Simulation summary

tetragonal In5Ti2Zr in I4/mmm, #139 / r2SCAN / lattice constant a 4.287 Å / lattice constant c 17.93 Å
orthorhombic ZrSc3N4 in Cmmm, #65, neutral missing scandium atom (site 2 of 2), 32 atoms per supercell / r2SCAN+D3(BJ) / density of states within about 0.4 eV of the Fermi level 0.083 states/eV per atom
tetragonal AgRhMg5 in P4/mmm, #123, substitutional palladium impurity at the rhodium site, 1/4 substitution / optB86b-vdW (remark: doubtful: it includes the strain energy of another functional's geometry) / substitution energy -0.30 eV
hexagonal AuBaSb in P63/mmc, #194, neutral antisite gold on the antimony sublattice, relative to the pure elements, supercell of 24 atoms / SG4 / defect formation energy 1.16 eV